Simulation summary

Compound	System	Functional	Remark	Harmonic wavenumber [cm⁻¹]
a-SiO₂ (4.1 OH/nm²)	band of the Si-O stretch of OH bonded to Hf and Si (one mode per cell) at the reacting site after the step O-H* + O-Hf(OMe)3* → (O)2Hf(OMe)2* + MeOH (earlier: Hf(OMe)4 monomer binds at O-H and loses OMe as MeOH), 1.5 nm² cell	DFT-PBEsol	such values missed their lab check in r2SCAN+rVV10; one small patch, and a learned potential made the glass; the product may have lower forms	804